## CdZn2S2Te (Imm2)
DFT-PBEsol results
Hill shear modulus: 24.35 GPa
Young's modulus (Voigt–Reuss–Hill average): 64.53 GPa
Poisson's ratio from the Hill-averaged bulk and shear moduli: 0.325

## Cu<sub>5</sub>S<sub>4</sub> (I-42m), neutral Cu vacancy (site 1 of 3), in the copper-rich limit, using a cell of 36 atoms
DFT-PBEsol results
E<sub>form</sub>: 0.26 eV

## CaYPd8B2 (P-31m), neutral Pd vacancy (12-fold site), 36-atom cell
DFT-HSE06 results
mean density of states in a window of roughly ±0.4 eV centred on E<sub>F</sub>: 0.233 states/eV per atom

## FeCo<sub>4</sub>Ni (11-20) surface (P3m1), slab thickness = 3.7 Å
DFT-HSE06 results
remark: doubtful: the run may have ended in a false, metastable or unconverged electronic or spin state
work function: 4.12 eV

## Ta<sub>2</sub>AlC MAX phase, Au dopant on an Al site, 1 of 8 replaced
DFT-r2SCAN results
mean density of states in a window of roughly ±0.4 eV centred on E<sub>F</sub>: 0.336 states/eV per atom

## ordered Sb<sub>2</sub>S<sub>0.5</sub>Te<sub>2.5</sub>, neutral Te vacancy (site 5 of 5) in a sheet, 20-site supercell, all Δμ = 0 relative to the elemental phases
rev-vdW-DF2 results
remark: doubtful: it includes the strain energy of another functional's geometry
E<sub>form</sub>: 1.16 eV

## Ti<sub>5</sub>VC<sub>2</sub>N<sub>4</sub> (Cm)
DFT-r2SCAN results
mean density of states in a window of roughly ±0.4 eV centred on E<sub>F</sub>: 0.375 states/eV per atom

## Y<sub>2</sub>AgCu<sub>4</sub>Ga<sub>3</sub> (P-4m2)
DFT (LDA) results
mean density of states in a window of roughly ±0.4 eV centred on E<sub>F</sub>: 0.540 states/eV per atom

## ordered Cu<sub>2</sub>SiSe<sub>0.5</sub>S<sub>2.5</sub> (Cm)
DFT-HSE06 results
conduction-band effective mass: 0.51 m0

## Cu<sub>3</sub>Sn (P6<sub>3</sub>/mmc), Ni dopant on a Sn site, 1 of 6 replaced
DFT-PBEsol results
remark: doubtful
energy of substitution: 0.61 eV

## CrPt<sub>2</sub>Pd (P4/mmm), Mn dopant on a Cr site, 1 of 8 replaced
SevenNet-0 (machine-learned potential) results
energy of substitution: -0.21 eV

## chalcopyrite MgSnSb<sub>2</sub> (110) surface, slab thickness = 6.9 Å
HISS results
calculated electronic band gap: 0.78 eV

## SrZn<sub>2</sub>InGa (I4mm), neutral Zn vacancy, 25-atom supercell
SOGGA results
mean density of states in a window of roughly ±0.4 eV centred on E<sub>F</sub>: 0.416 states/eV per atom

## In2SnSiO6 (P31m)
DFT-r2SCAN results
V/N: 15.5 A^3/atom

## Pt8Pd (I4/mmm), (110) surface, 11.7 Å film
BEEF-vdW results
remark: doubtful: it includes the strain energy of another functional's geometry
surface formation energy: 1.81 J m-2

## Ti<sub>2</sub>ZnSb<sub>3</sub> (P-4m2), Au dopant on a Zn site, 1 of 4 replaced
DFT-HSE06 results
mean density of states in a window of roughly ±0.4 eV centred on E<sub>F</sub>: 0.481 states/eV per atom

## MoPt<sub>7</sub> (I4/mmm), neutral Pt vacancy (next to 12 Pt), 40-atom supercell
OFR2 results
mean density of states in a window of roughly ±0.4 eV centred on E<sub>F</sub>: 1.151 states/eV per atom

## ordered AlP<sub>0.4</sub>Sb<sub>0.6</sub> (100) surface (Imm2), slab thickness = 4.2 Å
DFT-HSE06 results
electron affinity χ: 3.59 eV

## ordered SnS<sub>0.4</sub>Se<sub>1.6</sub> (C2/m), isolated sheet, 2-layer slab
HSE06+D3 results
electron affinity χ: 5.04 eV

## YScInAl (F-43m), neutral antisite Al on the Y sublattice, 32-atom supercell
DFT-r2SCAN results
mean density of states in a window of roughly ±0.4 eV centred on E<sub>F</sub>: 0.546 states/eV per atom

## ScAuIn<sub>5</sub> (P4/mmm), Hg dopant on an In site (11-fold site), 1 of 20 replaced
r²SCAN+rVV10 results
remark: doubtful
energy of substitution: -0.12 eV

## RuCoNi<sub>2</sub> (P-6m2)
PET-OMat-S (machine-learned potential) results
E<sub>form</sub>: 0.12 eV per atom

## MgHf<sub>4</sub>Se<sub>8</sub> (R-3m), Zr dopant on a Hf site (site 1 of 2), 1 of 8 replaced
DFT-r2SCAN results
lattice parameter a: 7.461 angstrom
c: 19.59 angstrom
mean dopant-site bond length (CN = 6): 2.707 angstrom
ΔV<sub>atom</sub>/V<sub>atom</sub>: 0.619 %

## Zr<sub>6</sub>C<sub>5</sub> (110) surface (C2/m), slab thickness = 14.2 Å
DFT-HSE06 results
work function: 2.54 eV

## LaYSeS (R3m), Hf dopant on an Y site, 1 of 7 replaced
DFT (LDA) results
remark: doubtful: it includes the strain energy of another functional's geometry
energy of substitution: 1.86 eV

## Ag<sub>2</sub>CdSiS<sub>3</sub>Se (010) surface (Cm), slab thickness = 15.7 Å
HISS+SOC results
calculated electronic band gap: 2.69 eV

## La<sub>2</sub>Ir<sub>4</sub>Sn<sub>3</sub>Sb (P-4m2), neutral O in an interstitial position, 30-atom supercell
DFT-r2SCAN results
maximum atomic displacement in the host lattice: 0.305 angstrom

## SrCa<sub>2</sub>Pt<sub>8</sub>Pd (C2/m), neutral Pt vacancy (7-fold site), 36-site supercell, all Δμ = 0 relative to the elemental phases
optB88-vdW results
remark: doubtful: it includes the strain energy of another functional's geometry
E<sub>form</sub>: 1.77 eV

## Ge<sub>3</sub>P<sub>4</sub> (P-43m), B dopant on a Ge site, 1 of 24 replaced
N12 results
remark: doubtful: it includes the strain energy of another functional's geometry
energy of substitution: 0.82 eV

## ordered Sn<sub>0.5</sub>Ge<sub>0.5</sub>Se, neutral Sn vacancy (site 2 of 2) in a sheet, 32-site supercell, all Δμ = 0 relative to the elemental phases
DFT-HSE06 results
remark: doubtful: it includes the strain energy of another functional's geometry
E<sub>form</sub>: 1.45 eV

## Cu<sub>2</sub>HfS<sub>3</sub> (P2<sub>1</sub>/m)
optB88-vdW results
remark: doubtful: it includes the strain energy of another functional's geometry
E<sub>form</sub>: -1.01 eV per atom

## MnPt4Co3Ni (Imm2)
SevenNet-0 (machine-learned potential) results
E<sub>form</sub>: -0.10 eV per atom